We ran r2SCAN on an O atom (bonded to 1 Ga and 3 Zn; 3.57 Å from the defect) at interstitial H (charge -1; as a hydroxyl; nearest metals Ga at 2.3 Å, Zn at 2.4 Å, Ga at 2.6 Å, Ga at 2.7 Å and Zn at 2.8 Å) in amorphous Ga-Zn oxide (Ga:Zn = 1:2) (remark: not checked against measurements; a learned potential made the glass; it may ionize in a larger cell; metals trap two of the electrons, and in HSE06 such forms are almost never as stable as charge +1; without the cell's charged background, about 0.2 eV higher per unit of positive charge; with the core hole its sign may differ) and found that its initial-state ΔBE(O 1s) vs. the O mean in the defect-free film is 0.80 eV and its O 1s binding energy shift in the initial-state approximation, relative to the same atom without the defect is 0.04 eV.